- ZrAuAl in F-43m, -1% biaxial strain in the (001) plane: DFT-PBEsol E_strained − E_unstrained 2.456 meV atom⁻¹, half-trace of the in-plane stress tensor (compression negative) -1.935 GPa